Calculated properties

- CsGeBrI2 in P1, neutral Ge vacancy, 30-atom cell: DFT-PBEsol mean outward displacement of first-shell atoms from the defect site 0.139 Å, max. displacement of host atoms 0.478 Å
- WReS<sub>4</sub> in P-1, No. 2: TM (remark: doubtful: it includes the strain energy of another functional's geometry) ΔH<sub>f</sub> -0.7 eV per atom
- AuCu<sub>2</sub>Sn<sub>3</sub> in R-3, No. 148: r²SCAN+SOC (remark: doubtful: it includes the strain energy of another functional's geometry) ΔH<sub>f</sub> -0.1 eV per atom
- cristobalite SiO<sub>2</sub> in P4<sub>1</sub>2<sub>1</sub>2, No. 92, Au replacing Si, Au doping level: 25%: RS-DDH cell spin magnetic moment 1 μB
- PbGe5Se6 in P-62m: HSE12s (remark: doubtful: the cell and its end members may not have kept one structure) mixing enthalpy with respect to P63/mmc PbSe and P63/mmc GeSe 12.25 meV atom⁻¹
- CaCu<sub>2</sub>Al in P6<sub>3</sub>/mmc, No. 194, (10-10)-oriented surface, 7.3-Å-thick slab: hybrid DFT (HSE06) (remark: doubtful: it includes the strain energy of another functional's geometry) surface energy γ 1.3 J/m²
- Ta<sub>2</sub>Fe<sub>3</sub>Co, film, in (10-10) orientation,, film thickness ~12 Å, plane indexed on the ordered lattice: DFT-PBEsol work function 4.4 eV
- alpha-TiPt, (110)-oriented surface, 8.2-Å-thick slab: PET-MAD-S 1.6 (machine-learned potential) surface energy γ 2.1 J/m²